Calculated properties

Task: estimate the r²SCAN+rVV10 result for the reaction Si-O + H2O → Si-OH + H-O of one molecule with one Si-O bond in densified amorphous SiO2 (at one 1.65 Å bond picked for a low transition state, with the attacked Si bonded to 4 O, and the leaving O to 2 Si at an angle of 123° to the bond, in the product) (remark: the glass is a bond-switching model).
Answer: Bader charge on Si at the site of attack 3.26 e, net Bader charge on the departing O -1.47 e, Bader charge on the O atom of the molecule -1.47 e and Bader charge of the transferred hydrogen 0.66 e

Q: What does r²SCAN+rVV10 give for the reaction Si-Si + H2O → Si-OH + H-Si of one molecule with one Si-Si bond in hydrogenated amorphous silicon, with 10% H (modelled as H12Si108) (at one 2.37 Å bond picked as typical, with the attacked Si bonded to 4 Si, and the leaving Si to 4 Si at angles of 90°, 96° and 116° to the bond, in the product) (remark: a learned potential made the glass)?
A: The Bader charge on Si at the site of attack is 0.71 e, the net Bader charge on the departing Si is 0.93 e, the Bader charge on the O atom of the molecule is -1.48 e and the Bader charge of the transferred hydrogen is -0.66 e.